DFT results

When monoclinic Ca4SiN4 [#14] (absolute temperature 300 K) is calculated with r2SCAN, the median free path (heat carriers) is 33 nm, the median speed (heat carriers) is 4.1 km/s and the median lifetime (heat carriers) is 6.6 ps. We ran r2SCAN on triclinic Sr3Al4O9 [#2] (absolute temperature 600 K) and found that its median free path (heat carriers) is 19 nm, its median speed (heat carriers) is 3.2 km/s and its median lifetime (heat carriers) is 5.2 ps. We ran r2SCAN on Cu2CdSnSeS3 [Cm] (at 300 K) and found that its median free path (heat carriers) is 170 nm, its median speed (heat carriers) is 2.2 km/s and its median lifetime (heat carriers) is 76 ps. When tetragonal MgFeCrO4 [#91] (absolute temperature 300 K) is calculated with r²SCAN+U, the median free path (heat carriers) is 200 nm, the median speed (heat carriers) is 4.4 km/s and the median lifetime (heat carriers) is 37 ps.